formula & system & method & remark & thermochemical threshold energy at 0 K [eV] \\
\hline
the gas-phase ion-pair formation e⁻ + AlCl2(Me-amd) → AlCl(Me-amd)⁺ + Cl⁻ + e⁻ & Me-amd: N,N'-dimethylacetamidinato & B2GP-PLYP-D3(BJ)//ωB97X-D3(BJ) & not checked against measurements & 7.30 \\
the gas-phase dissociative electron attachment e⁻ + SiF2(NCO) → SiF2⁻ + NCO & - & B2GP-PLYP-D3(BJ)//ωB97X-D3(BJ) & not checked against measurements & 2.86 \\
the gas-phase ion-pair formation e⁻ + n-C3F7 → C3F6⁺ + F⁻ + e⁻ & parent molecule: heptafluoropropyl radical & PBE0-D3(BJ)//ωB97X-D3(BJ) & not checked against measurements & 9.55 \\
gas-phase dissociative ionization e⁻ + GeMe(SiH3) → Ge(SiH3)⁺ + CH3 + 2 e⁻ & - & CCSD(T)//ωB97X-D3(BJ) & not checked against measurements & 10.17 \\
electron-impact polar dissociation of PO gas to O⁻ + P⁺ & - & B2GP-PLYP-D3(BJ)//ωB97X-D3(BJ) & not checked against measurements & 15.01 \\
the gas-phase dissociative electron attachment e⁻ + HfMeF3 → HfF3 + CH3⁻ & - & CCSD(T)//ωB97X-D3(BJ) & not checked against measurements & 3.36 \\
the gas-phase ion-pair formation e⁻ + AlMe2(StBu) → AlMe2⁺ + StBu⁻ + e⁻ & - & PBE0-D3(BJ)//ωB97X-D3(BJ) & not checked against measurements & 8.13 \\
gas-phase dissociative ionization e⁻ + AsMe3 → AsMe2 + CH3⁺ + 2 e⁻ & - & r2SCAN-D4//ωB97X-D3(BJ) & not checked against measurements & 12.67 \\